Relaxed structures from a DFT study of Er on Al's site in Al7BN8 (Cm)

They can include metastable forms and reference structures, such as a clean host or a free molecule. Learned potentials proposed many of the starting structures, and made any amorphous part.

A periodic cell (Al41B6ErN48), relaxed in r2SCAN with forces of up to 0.19 eV/Å left:
96
Lattice="9.7657 0 0.0055 4.8829 -9.1373 0.0027 -0.0177 0 -10.5579" pbc="T T T"
Al 4.931 -6.079 -10.546
N 12.826 -6.09 -10.546
N 8.021 -3.005 -10.541
Al 9.891 -3.038 -10.536
Al 7.371 -4.49 -9.667
Al 2.5 -1.561 -9.665
Er 7.446 -7.652 -9.617
N 5.283 -7.642 -9.633
N 10.28 -7.589 -9.627
Al 12.233 -7.583 -9.638
Al 2.478 -4.608 -9.64
N 5.487 -4.556 -9.641
N 10.374 -4.578 -9.624
N 5.514 -1.576 -9.622
Al 7.376 -1.553 -9.631
N 10.384 -1.486 -9.641
Al 4.959 -4.589 -7.86
Al 9.833 -4.557 -7.854
Al 4.954 -1.525 -7.857
Al 9.861 -1.524 -7.854
Al 4.886 -7.604 -7.832
Al 9.884 -7.637 -7.782
N 12.745 -7.491 -7.775
N 3.041 -4.707 -7.804
N 7.917 -4.464 -7.807
N 7.94 -1.652 -7.799
N 3.043 -1.404 -7.809
N 8.006 -7.765 -7.531
N 5.709 -9.121 -7.001
N 5.542 -6.103 -6.993
N 10.589 -6.075 -6.993
B 12.205 -6.092 -6.98
Al 2.502 -3.054 -6.996
N 5.711 -3.057 -7.018
B 7.336 -3.046 -6.995
N 10.428 -3.045 -6.998
N 5.559 -0.04 -6.97
Al 7.386 -0.025 -6.965
B 7.362 -9.108 -6.908
Al 7.386 -6.087 -6.915
N 12.749 -6.099 -5.396
N 7.863 -3.043 -5.418
Al 4.88 -6.096 -5.272
N 3.136 -3.062 -5.276
Al 9.761 -3.05 -5.286
Al 5.009 -3.048 -5.265
N 2.972 -0.039 -5.334
Al 4.873 -0.016 -5.263
N 8.014 -6.071 -5.2
Al 9.887 -6.089 -5.24
Al 0.135 -0.001 -5.247
N 8.026 -0.002 -5.248
Al 12.263 -7.651 -4.364
N 5.504 -7.589 -4.353
N 10.38 -7.646 -4.363
N 5.489 -4.591 -4.363
Al 7.365 -4.573 -4.369
Al 2.501 -4.545 -4.378
N 10.39 -4.538 -4.365
Al 2.482 -1.597 -4.368
N 10.37 -1.56 -4.357
N 5.506 -1.513 -4.357
Al 7.383 -1.493 -4.368
Al 7.384 -7.583 -4.344
Al 4.973 -7.62 -2.576
Al 9.835 -7.608 -2.586
N 7.92 -4.644 -2.563
Al 9.836 -4.571 -2.596
Al 4.958 -4.55 -2.584
N 3.036 -1.702 -2.556
Al 4.952 -1.546 -2.586
Al 9.843 -1.516 -2.579
N 12.819 -7.743 -2.522
N 7.924 -7.495 -2.51
N 3.046 -4.45 -2.537
N 7.931 -1.388 -2.527
N 10.436 -6.089 -1.752
Al 2.509 -0.05 -1.758
N 5.723 -0.003 -1.77
N 5.702 -6.076 -1.729
Al 12.267 -6.093 -1.727
B 7.357 -6.014 -1.73
B 2.461 -3.07 -1.739
N 10.593 -3.052 -1.736
N 5.55 -3.043 -1.711
Al 7.391 -3.025 -1.705
N 0.666 -0.003 -1.713
B 7.336 -0.004 -1.745
N 7.932 -5.908 -0.254
N 2.99 -3.099 -0.134
N 3.24 -0.209 -0.104
N 7.816 -0.003 -0.13
Al 9.805 -6.041 -0.036
Al 4.886 -3.053 0.001
Al 5.082 -0.05 -0.008
Al 9.712 -0.016 -0.011

A periodic cell (Al41B6ErN48, charge +2), relaxed in r2SCAN with forces of up to 0.22 eV/Å left:
96
Lattice="9.7657 0 0.0055 4.8829 -9.1373 0.0027 -0.0177 0 -10.5579" pbc="T T T"
N 8.032 -3.07 -10.5
Al 4.882 -3.034 -10.549
Al 9.912 -3.039 -10.535
Al 12.302 -7.644 -9.871
N 5.365 -7.6 -9.672
N 10.337 -7.553 -9.682
Al 7.386 -4.642 -9.745
N 10.426 -4.575 -9.658
Al 7.378 -1.577 -9.661
Al 2.494 -1.521 -9.663
Al 2.506 -4.602 -9.649
N 5.501 -4.526 -9.623
N 5.519 -1.54 -9.614
N 10.379 -1.473 -9.629
Er 7.587 -7.557 -9.424
N 8.087 -5.412 -8.179
N 12.645 -7.779 -8.038
Al 4.715 -7.511 -7.956
Al 10.745 -7.493 -7.884
Al 9.774 -4.668 -7.935
Al 4.988 -4.514 -7.85
Al 4.975 -1.457 -7.869
Al 9.826 -1.527 -7.884
N 3.053 -4.634 -7.735
N 7.889 -1.714 -7.743
N 3.072 -1.436 -7.717
N 6.889 -8.273 -7.307
N 10.406 -9.07 -6.985
N 5.494 -8.983 -7.038
N 5.377 -6.058 -6.995
N 10.352 -3.071 -7.045
Al 2.44 -3.037 -6.951
N 5.733 -2.964 -6.965
Al 7.407 -0.078 -6.961
Al 7.174 -6.317 -6.887
N 10.725 -5.937 -6.916
B 7.2 -2.666 -6.76
B 2.748 -0.269 -6.762
B 12.176 -5.627 -6.723
N 12.745 -5.999 -5.351
N 7.841 -2.989 -5.426
N 7.994 -6.113 -5.278
Al 9.754 -3.02 -5.3
N 3.065 -0.111 -5.301
Al 4.976 -9.085 -5.211
Al 9.833 -9.124 -5.228
N 12.878 -9.114 -5.242
Al 4.862 -6.051 -5.247
Al 9.859 -6.064 -5.238
N 3.097 -3.041 -5.242
Al 4.963 -3.023 -5.212
N 5.511 -7.558 -4.37
Al 7.389 -7.607 -4.351
N 10.389 -7.602 -4.368
Al 12.253 -7.603 -4.352
N 5.493 -4.559 -4.369
Al 7.357 -4.586 -4.406
N 10.353 -4.504 -4.369
N 10.374 -1.522 -4.38
Al 2.462 -4.482 -4.291
Al 2.486 -1.595 -4.289
N 5.521 -1.495 -4.339
Al 7.383 -1.459 -4.298
Al 4.98 -7.601 -2.581
Al 9.854 -7.591 -2.585
N 7.949 -7.511 -2.568
N 7.926 -4.639 -2.618
Al 4.976 -4.526 -2.581
Al 9.825 -4.548 -2.592
Al 4.962 -1.53 -2.56
Al 9.86 -1.499 -2.573
N 12.833 -7.714 -2.545
N 3.059 -4.402 -2.51
N 3.049 -1.676 -2.505
N 7.951 -1.4 -2.518
N 10.624 -9.13 -1.764
N 5.715 -6.058 -1.787
N 10.46 -6.064 -1.774
B 7.364 -6.044 -1.808
B 7.364 -0.041 -1.751
N 5.574 -9.122 -1.735
Al 7.412 -9.136 -1.713
Al 12.291 -6.057 -1.737
Al 7.409 -3.05 -1.699
B 2.474 -3.037 -1.709
N 5.569 -3.028 -1.697
N 10.604 -3.029 -1.736
N 7.91 -5.975 -0.387
N 7.876 -0.068 -0.214
Al 9.79 -6.016 -0.074
N 3.009 -3.06 -0.091
Al 4.903 -9.12 -0.028
Al 5.026 -6.06 -0.031
N 12.913 -6.065 -0.01
N 3.232 -0.136 -0.039
Al 5.068 -0.025 -0.016

A periodic cell (Al41B6ErN48, charge +4), relaxed in r2SCAN with forces of up to 0.51 eV/Å left:
96
Lattice="9.7657 0 0.0055 4.8829 -9.1373 0.0027 -0.0177 0 -10.5579" pbc="T T T"
Al 4.857 -3.051 -10.554
N 12.77 -6.067 -10.539
Al 4.818 -6.02 -10.525
N 8.008 -3.094 -10.522
Al 9.888 -3.058 -10.523
Al 5.06 -0.059 -10.55
Al 10.128 -6.131 -10.421
N 10.546 -7.704 -9.656
N 5.277 -7.628 -9.685
Al 12.397 -7.659 -9.643
Al 2.498 -4.561 -9.596
N 5.514 -4.579 -9.63
N 10.393 -4.549 -9.553
N 5.478 -1.592 -9.609
Al 7.356 -1.556 -9.637
Al 2.47 -1.49 -9.642
N 10.362 -1.509 -9.621
N 8.364 -6.053 -9.419
Al 7.345 -4.34 -9.39
N 8.354 -6.733 -8.322
Al 4.965 -7.619 -7.854
Al 10.088 -7.57 -7.912
Al 9.792 -1.549 -7.858
N 12.808 -7.482 -7.759
N 3.055 -4.71 -7.791
Al 4.938 -4.567 -7.83
Al 9.833 -4.491 -7.777
N 7.894 -1.585 -7.788
Al 4.943 -1.501 -7.837
N 2.996 -1.402 -7.754
N 7.911 -4.205 -7.637
N 10.375 -9.098 -6.996
Al 12.244 -9.12 -6.955
N 5.564 -6.105 -7.01
B 12.257 -6.085 -6.976
N 10.616 -6.041 -6.993
Al 2.491 -3.111 -6.961
N 5.677 -3.019 -6.995
N 0.853 -0.039 -6.993
Al 7.352 -5.835 -6.946
N 10.431 -3.002 -6.943
B 7.329 -2.944 -6.93
B 2.295 -0.441 -6.786
N 12.733 -6.11 -5.393
N 7.85 -2.994 -5.353
N 2.945 -0.091 -5.433
Al 4.858 -6.11 -5.285
N 8.008 -6.112 -5.285
Al 9.89 -6.102 -5.253
N 3.123 -3.098 -5.256
Al 4.989 -3.052 -5.251
Al 4.87 -0.025 -5.28
Al 9.745 -3.035 -5.239
Al 0.07 -0.024 -5.231
N 7.983 -0.005 -5.236
Al 7.332 -7.632 -4.486
N 10.329 -7.653 -4.35
Al 12.224 -7.657 -4.367
N 5.48 -7.609 -4.366
Al 2.465 -4.572 -4.373
N 5.488 -4.616 -4.366
Al 7.359 -4.564 -4.442
Al 2.469 -1.656 -4.356
N 5.474 -1.508 -4.358
N 10.347 -4.559 -4.341
Al 7.348 -1.483 -4.335
N 10.371 -1.547 -4.321
Al 4.902 -7.698 -2.613
Al 9.837 -7.636 -2.575
N 7.873 -4.761 -2.577
Al 9.828 -4.612 -2.573
Al 4.901 -4.542 -2.613
N 3.055 -1.792 -2.572
Al 4.97 -1.58 -2.59
Al 9.808 -1.55 -2.561
N 12.777 -7.766 -2.514
N 7.857 -7.47 -2.542
N 3.003 -4.5 -2.518
N 7.904 -1.433 -2.501
B 7.185 -6.066 -2.325
N 5.754 -6.129 -1.761
Al 2.508 -0.248 -1.811
N 5.692 -0.035 -1.76
N 10.348 -6.122 -1.664
Al 12.218 -6.13 -1.729
B 2.442 -3.128 -1.72
N 5.531 -3.091 -1.708
Al 7.355 -3.075 -1.682
N 10.567 -3.084 -1.723
B 7.322 -0.053 -1.726
N 0.694 -0.013 -1.698
N 7.86 -0.069 -0.163
Er 7.192 -7.38 -0.103
N 2.976 -3.07 -0.112
N 3.209 -0.122 -0.1
Al 9.709 -0.077 -0.003

A periodic cell (Al41B6ErN48, charge +4, atomic moments summing to 1.5 μB), relaxed in r2SCAN with forces of up to 0.15 eV/Å left:
96
Lattice="9.7657 0 0.0055 4.8829 -9.1373 0.0027 -0.0177 0 -10.5579" pbc="T T T"
N 12.76 -6.058 -10.541
Al 4.809 -6.015 -10.534
N 8.018 -3.088 -10.527
Al 9.904 -3.048 -10.524
Al 5.064 -0.049 -10.548
Al 10.161 -6.077 -10.413
N 10.522 -7.675 -9.651
N 5.2 -7.635 -9.683
Al 12.4 -7.648 -9.637
N 5.517 -4.579 -9.63
Al 2.517 -4.544 -9.596
N 5.482 -1.586 -9.606
Al 7.354 -1.554 -9.635
Al 2.474 -1.493 -9.647
N 10.363 -1.497 -9.622
N 10.438 -4.51 -9.55
N 8.34 -6.035 -9.439
Al 7.341 -4.32 -9.401
N 8.209 -6.851 -8.431
Al 10.091 -7.546 -7.896
Al 9.796 -1.551 -7.857
Al 4.947 -7.625 -7.846
N 3.066 -4.709 -7.786
Al 4.943 -4.57 -7.826
Al 9.85 -4.494 -7.792
N 7.894 -1.594 -7.788
Al 4.941 -1.5 -7.836
N 2.995 -1.404 -7.756
N 12.796 -7.487 -7.75
N 7.92 -4.232 -7.647
N 10.365 -9.09 -6.998
Al 12.238 -9.122 -6.953
N 5.57 -6.112 -7.011
B 12.246 -6.082 -6.964
N 10.623 -6.033 -6.991
Al 2.493 -3.113 -6.961
N 5.686 -3.022 -6.996
N 0.852 -0.04 -6.992
Al 7.357 -5.859 -6.949
B 7.333 -2.954 -6.933
N 10.432 -3.004 -6.943
B 2.295 -0.442 -6.787
N 12.738 -6.111 -5.387
N 7.854 -3.004 -5.358
N 2.946 -0.093 -5.433
Al 4.86 -6.113 -5.282
N 8.016 -6.126 -5.293
Al 9.901 -6.1 -5.252
N 3.127 -3.098 -5.256
Al 4.994 -3.055 -5.25
Al 4.87 -0.023 -5.275
Al 9.749 -3.039 -5.24
Al 0.071 -0.025 -5.23
N 7.983 -0.008 -5.236
Al 7.336 -7.638 -4.479
Al 12.227 -7.659 -4.362
N 5.484 -7.611 -4.363
Al 2.472 -4.571 -4.37
N 5.495 -4.621 -4.367
Al 7.365 -4.574 -4.443
Al 2.471 -1.657 -4.357
N 5.479 -1.509 -4.361
N 10.332 -7.651 -4.345
N 10.353 -4.559 -4.338
Al 7.352 -1.488 -4.336
N 10.372 -1.548 -4.324
Al 4.907 -7.697 -2.608
Al 9.835 -7.63 -2.568
N 7.876 -4.768 -2.577
Al 9.83 -4.606 -2.572
Al 4.911 -4.541 -2.612
N 3.058 -1.785 -2.576
Al 4.971 -1.575 -2.591
Al 9.815 -1.548 -2.562
N 12.78 -7.763 -2.511
N 7.86 -7.473 -2.533
N 3.012 -4.495 -2.518
N 7.909 -1.431 -2.503
B 7.193 -6.077 -2.298
Al 2.515 -0.236 -1.814
N 5.692 -0.03 -1.761
N 5.757 -6.129 -1.748
N 10.349 -6.114 -1.66
Al 12.22 -6.124 -1.732
B 2.452 -3.121 -1.72
N 5.539 -3.086 -1.71
Al 7.363 -3.075 -1.69
N 10.575 -3.079 -1.724
B 7.315 -0.051 -1.725
N 0.695 -0.013 -1.691
N 7.836 -0.068 -0.163
N 2.993 -3.064 -0.12
N 3.22 -0.136 -0.107
Er 7.146 -7.426 -0.04
Al 4.88 -3.041 -0.001
Al 9.68 -0.086 -0.01

A periodic cell (Al41B6ErN48, charge -2), relaxed in r2SCAN with forces of up to 0.33 eV/Å left:
96
Lattice="9.7657 0 0.0055 4.8829 -9.1373 0.0027 -0.0177 0 -10.5579" pbc="T T T"
Al 4.966 -6.075 -10.55
N 12.858 -6.089 -10.535
Al 9.732 -6.044 -10.514
Al 4.906 -3.07 -10.541
N 8.028 -3.049 -10.512
Al 9.896 -3.041 -10.527
Al 2.516 -1.555 -9.666
N 5.285 -7.641 -9.629
Er 7.475 -7.579 -9.573
N 10.344 -7.618 -9.636
Al 12.259 -7.587 -9.626
Al 2.499 -4.607 -9.627
N 5.526 -4.566 -9.633
Al 7.466 -4.615 -9.568
N 10.414 -4.552 -9.63
N 5.52 -1.578 -9.613
Al 7.385 -1.574 -9.614
N 10.392 -1.486 -9.637
Al 9.725 -4.634 -7.887
Al 4.923 -7.604 -7.821
Al 9.78 -7.548 -7.817
N 12.783 -7.466 -7.762
N 3.075 -4.711 -7.794
Al 5.008 -4.564 -7.85
N 7.931 -1.555 -7.79
N 3.032 -1.469 -7.809
Al 4.937 -1.486 -7.847
Al 9.843 -1.545 -7.846
N 7.854 -4.199 -7.684
N 7.942 -7.924 -7.469
Al 7.493 -6.059 -7.11
N 10.422 -9.113 -6.981
Al 12.251 -9.099 -6.957
N 5.592 -6.092 -7.01
N 10.645 -6.071 -6.973
B 12.236 -6.086 -6.982
Al 2.485 -3.092 -6.995
N 10.408 -3.086 -7.008
N 5.679 -2.99 -6.99
B 7.33 -2.953 -6.963
N 0.803 -0.026 -6.984
B 2.459 -0.041 -6.89
N 12.788 -6.092 -5.376
N 7.863 -2.978 -5.366
Al 9.756 -9.134 -5.267
Al 4.922 -6.087 -5.297
N 8.031 -6.061 -5.285
Al 9.899 -6.081 -5.253
N 3.124 -3.066 -5.261
Al 9.758 -3.05 -5.289
Al 4.995 -3.026 -5.257
N 2.977 -0.078 -5.299
N 12.897 -9.122 -5.226
Al 0.122 -0.008 -5.244
N 5.514 -7.589 -4.368
Al 7.399 -7.58 -4.411
N 10.391 -7.629 -4.351
Al 12.271 -7.63 -4.354
Al 2.507 -4.553 -4.371
N 5.5 -4.577 -4.376
Al 7.38 -4.563 -4.43
N 10.398 -4.538 -4.352
Al 2.479 -1.605 -4.345
N 10.369 -1.561 -4.343
N 5.499 -1.492 -4.34
Al 7.377 -1.472 -4.336
Al 4.979 -7.617 -2.589
Al 9.839 -7.597 -2.574
N 7.931 -7.517 -2.577
Al 4.964 -4.551 -2.596
N 7.924 -4.633 -2.624
Al 9.837 -4.581 -2.582
Al 4.956 -1.542 -2.57
Al 9.846 -1.519 -2.567
N 12.825 -7.739 -2.515
N 3.05 -4.456 -2.531
N 3.04 -1.711 -2.539
N 7.935 -1.39 -2.499
N 5.693 -6.075 -1.766
B 7.364 -6.013 -1.799
Al 2.527 -0.037 -1.753
N 5.734 -0.003 -1.762
N 5.56 -9.135 -1.714
N 10.434 -6.089 -1.71
Al 12.266 -6.095 -1.701
B 2.479 -3.071 -1.72
Al 7.405 -3.057 -1.684
N 10.6 -3.05 -1.729
N 5.561 -3.049 -1.712
B 7.349 -0.015 -1.722
N 7.914 -5.912 -0.398
N 3.021 -3.099 -0.132
N 3.263 -0.199 -0.103
N 7.844 -0.019 -0.126
Al 5.092 -0.05 0.002
Al 9.735 -0.011 -0.002

A periodic cell (Al41B6ErN48, charge -1, atomic moments summing to 0.5 μB), relaxed in r2SCAN with forces of up to 0.31 eV/Å left:
96
Lattice="9.7657 0 0.0055 4.8829 -9.1373 0.0027 -0.0177 0 -10.5579" pbc="T T T"
Al 4.954 -6.074 -10.55
N 12.847 -6.087 -10.539
Al 4.891 -3.06 -10.548
N 8.025 -3.026 -10.525
Al 9.895 -3.036 -10.531
Al 2.514 -1.553 -9.665
N 5.281 -7.637 -9.628
Er 7.464 -7.593 -9.581
N 10.32 -7.605 -9.631
Al 12.25 -7.585 -9.634
Al 2.489 -4.606 -9.634
N 5.513 -4.559 -9.636
Al 7.424 -4.554 -9.621
N 10.391 -4.564 -9.625
N 5.521 -1.576 -9.617
Al 7.385 -1.559 -9.623
N 10.392 -1.485 -9.637
Al 4.982 -4.576 -7.856
Al 9.791 -4.581 -7.864
Al 4.904 -7.602 -7.825
Al 9.835 -7.6 -7.799
N 12.763 -7.477 -7.768
N 3.056 -4.709 -7.799
N 7.94 -1.599 -7.796
Al 4.952 -1.509 -7.85
Al 9.856 -1.529 -7.848
N 3.046 -1.444 -7.809
N 7.893 -4.309 -7.732
N 7.981 -7.858 -7.474
Al 12.264 -9.132 -6.959
N 5.572 -6.096 -7.002
Al 7.443 -6.074 -7.014
N 10.611 -6.071 -6.986
B 12.223 -6.089 -6.983
Al 2.5 -3.07 -6.991
N 10.425 -3.06 -6.999
N 5.699 -3.027 -7.004
B 7.342 -3.009 -6.98
N 0.817 -0.001 -6.99
N 5.553 -0.008 -6.976
B 2.472 -0.005 -6.886
N 12.771 -6.095 -5.387
N 7.867 -3.009 -5.387
Al 4.904 -6.091 -5.284
N 3.135 -3.063 -5.264
Al 5.008 -3.036 -5.26
Al 9.763 -3.047 -5.283
N 2.979 -0.059 -5.308
Al 4.878 -0.007 -5.264
N 12.907 -9.13 -5.234
N 8.022 -6.065 -5.247
Al 9.893 -6.083 -5.246
Al 0.132 -0.004 -5.242
N 5.511 -7.587 -4.358
Al 7.393 -7.581 -4.375
N 10.388 -7.635 -4.358
Al 12.269 -7.639 -4.359
N 5.497 -4.584 -4.369
Al 7.375 -4.567 -4.401
Al 2.507 -4.549 -4.374
N 10.397 -4.537 -4.358
Al 2.485 -1.6 -4.351
Al 7.384 -1.482 -4.352
N 10.373 -1.559 -4.345
N 5.506 -1.501 -4.346
Al 4.978 -7.616 -2.58
Al 9.84 -7.602 -2.58
N 7.925 -4.634 -2.597
Al 9.839 -4.573 -2.588
Al 4.962 -4.548 -2.591
Al 4.956 -1.542 -2.576
Al 9.847 -1.516 -2.57
N 12.824 -7.738 -2.52
N 7.933 -7.508 -2.548
N 3.05 -4.452 -2.532
N 3.04 -1.705 -2.543
N 7.935 -1.387 -2.512
N 5.7 -6.071 -1.751
B 7.362 -6.003 -1.773
N 5.732 -0.001 -1.766
N 5.558 -9.136 -1.711
N 10.438 -6.087 -1.73
Al 12.27 -6.093 -1.713
B 2.474 -3.068 -1.727
N 5.557 -3.044 -1.711
Al 7.4 -3.038 -1.695
N 10.599 -3.05 -1.731
Al 2.523 -0.04 -1.749
B 7.347 -0.009 -1.731
N 7.928 -5.896 -0.347
N 3.008 -3.097 -0.13
N 3.256 -0.197 -0.097
N 7.838 -0.01 -0.129
Al 9.778 -6.044 0.002
Al 5.089 -0.05 -0.004
Al 9.731 -0.01 -0.004

A periodic cell (Al41B6ErN48, charge +1, atomic moments summing to 0.9 μB), relaxed in r2SCAN with forces of up to 0.27 eV/Å left:
96
Lattice="9.7657 0 0.0055 4.8829 -9.1373 0.0027 -0.0177 0 -10.5579" pbc="T T T"
Al 5.027 -0.02 -10.553
Al 14.61 -9.119 -10.545
N 12.856 -6.086 -10.548
N 8.026 -3.013 -10.525
Al 9.911 -3.025 -10.539
Al 2.534 -4.581 -9.655
N 10.457 -4.555 -9.681
Al 7.374 -4.537 -9.745
Al 2.474 -1.507 -9.658
N 5.37 -7.612 -9.623
N 10.276 -7.559 -9.618
Al 12.233 -7.566 -9.639
N 5.498 -4.537 -9.645
N 5.495 -1.548 -9.611
Al 7.358 -1.545 -9.628
N 10.35 -1.476 -9.621
Er 7.554 -7.429 -9.52
N 8.114 -5.211 -8.23
Al 9.853 -4.689 -7.94
Al 4.998 -4.587 -7.853
Al 4.904 -1.494 -7.862
Al 4.907 -7.62 -7.84
Al 9.903 -7.623 -7.774
N 12.772 -7.487 -7.784
N 3.076 -4.71 -7.795
Al 9.831 -1.564 -7.844
N 3.001 -1.456 -7.784
N 7.88 -1.637 -7.735
N 7.981 -7.943 -7.44
N 5.55 -6.113 -6.982
N 10.65 -6.105 -6.981
B 12.242 -6.094 -6.967
Al 2.456 -3.104 -6.992
N 10.359 -3.127 -7.038
N 5.73 -2.995 -6.982
N 0.797 -0.036 -6.996
N 5.548 -0.03 -6.962
Al 12.259 -9.086 -6.937
Al 7.381 -6.196 -6.92
B 2.443 -0.111 -6.911
B 7.187 -2.625 -6.772
N 12.761 -6.092 -5.378
N 7.83 -2.971 -5.427
Al 4.879 -6.096 -5.264
N 3.105 -3.054 -5.269
Al 9.754 -3.046 -5.304
N 2.971 -0.057 -5.32
N 12.896 -9.12 -5.226
N 8.029 -6.072 -5.232
Al 9.909 -6.08 -5.248
Al 4.963 -3.037 -5.225
Al 0.122 -0.002 -5.239
Al 4.871 -0.013 -5.244
N 5.505 -7.59 -4.358
Al 7.38 -7.592 -4.357
N 10.378 -7.639 -4.362
N 5.486 -4.582 -4.372
Al 7.351 -4.564 -4.412
Al 2.493 -4.542 -4.367
N 10.379 -4.524 -4.377
N 10.353 -1.563 -4.356
Al 12.259 -7.63 -4.345
Al 2.464 -1.597 -4.336
N 5.497 -1.505 -4.333
Al 7.369 -1.437 -4.301
Al 4.959 -7.621 -2.582
Al 9.837 -7.595 -2.588
N 7.925 -4.612 -2.616
Al 4.958 -4.538 -2.586
Al 9.843 -4.547 -2.608
Al 4.944 -1.529 -2.561
Al 9.844 -1.501 -2.567
N 12.811 -7.734 -2.511
N 7.92 -7.487 -2.547
N 3.047 -4.429 -2.532
N 3.032 -1.668 -2.528
N 7.931 -1.368 -2.494
N 5.701 -6.074 -1.764
B 7.349 -6.053 -1.846
N 10.449 -6.072 -1.775
N 5.544 -9.125 -1.705
N 10.597 -9.122 -1.743
B 12.219 -9.122 -1.711
Al 12.279 -6.077 -1.725
B 2.465 -3.041 -1.722
N 5.557 -3.036 -1.709
Al 7.395 -3.016 -1.707
N 10.595 -3.033 -1.74
Al 2.503 -0.011 -1.715
N 7.949 -5.879 -0.443
N 12.715 -9.128 -0.099
Al 9.855 -6.008 -0.055
N 3.005 -3.046 -0.129
Al 4.969 -6.077 -0.002
Al 4.889 -3.029 -0.001
N 3.199 -0.096 -0.034

A periodic cell (Al41B6ErN48, charge +3, atomic moments summing to 0.7 μB), relaxed in r2SCAN with forces of up to 0.31 eV/Å left:
96
Lattice="9.7657 0 0.0055 4.8829 -9.1373 0.0027 -0.0177 0 -10.5579" pbc="T T T"
N 8.037 -3.057 -10.51
Al 9.913 -3.035 -10.541
Al 12.284 -7.646 -9.886
Al 7.381 -4.614 -9.759
N 5.383 -7.6 -9.651
N 10.327 -7.549 -9.679
Al 2.508 -4.603 -9.656
N 10.431 -4.57 -9.664
Al 7.37 -1.571 -9.674
Al 2.493 -1.517 -9.679
N 5.498 -4.528 -9.627
N 5.513 -1.54 -9.622
N 10.378 -1.47 -9.614
Er 7.586 -7.528 -9.415
N 8.09 -5.371 -8.198
N 12.623 -7.789 -8.047
Al 4.663 -7.473 -7.971
Al 10.736 -7.489 -7.884
Al 9.791 -4.666 -7.943
Al 4.986 -4.511 -7.855
Al 9.798 -1.572 -7.884
Al 5.005 -1.469 -7.874
N 3.057 -4.642 -7.733
N 7.884 -1.721 -7.744
N 3.095 -1.448 -7.721
N 6.806 -8.404 -7.243
N 5.486 -8.959 -7.067
N 10.398 -9.069 -6.992
N 5.389 -6.066 -6.998
N 10.362 -3.081 -7.041
N 5.74 -2.975 -6.962
Al 7.396 -0.088 -6.965
Al 7.188 -6.171 -6.884
N 10.725 -5.936 -6.917
Al 2.446 -3.051 -6.945
B 7.203 -2.671 -6.757
B 12.172 -5.626 -6.722
B 2.793 -0.354 -6.749
N 12.744 -5.994 -5.357
N 7.842 -2.992 -5.427
N 12.872 -9.109 -5.25
N 7.995 -6.115 -5.279
Al 9.757 -3.02 -5.299
N 3.072 -0.109 -5.319
Al 4.952 -9.1 -5.192
Al 9.853 -9.123 -5.23
Al 4.859 -6.052 -5.243
Al 9.867 -6.061 -5.237
N 3.105 -3.038 -5.241
Al 4.971 -3.026 -5.208
N 5.512 -7.569 -4.381
N 10.384 -7.6 -4.37
Al 12.247 -7.598 -4.352
N 5.499 -4.567 -4.368
Al 7.361 -4.58 -4.389
N 10.355 -4.501 -4.371
N 10.381 -1.52 -4.382
Al 7.388 -7.598 -4.341
Al 2.466 -4.478 -4.285
Al 2.489 -1.604 -4.278
N 5.52 -1.494 -4.34
Al 7.381 -1.458 -4.302
Al 4.977 -7.604 -2.581
Al 9.858 -7.59 -2.584
N 7.946 -7.502 -2.561
N 7.93 -4.65 -2.608
Al 4.981 -4.531 -2.578
Al 9.831 -4.547 -2.592
Al 4.965 -1.529 -2.558
Al 9.861 -1.497 -2.569
N 12.834 -7.719 -2.549
N 3.064 -4.402 -2.507
N 3.052 -1.665 -2.498
N 7.953 -1.399 -2.525
N 10.62 -9.127 -1.764
N 5.722 -6.067 -1.78
B 7.367 -6.064 -1.8
N 10.463 -6.063 -1.778
B 7.364 -0.034 -1.759
N 5.574 -9.119 -1.729
Al 7.411 -9.133 -1.703
Al 12.292 -6.059 -1.743
B 2.476 -3.036 -1.711
N 5.573 -3.03 -1.702
Al 7.412 -3.049 -1.706
N 10.608 -3.026 -1.736
N 7.916 -5.993 -0.368
N 7.879 -0.065 -0.22
Al 9.81 -6.011 -0.08
N 3.008 -3.057 -0.093
Al 4.902 -9.118 -0.023
Al 5.02 -6.063 -0.029
N 12.912 -6.069 -0.013
Al 4.901 -3.034 -0.001
N 3.221 -0.104 -0.017
Al 5.062 -0.022 -0.018
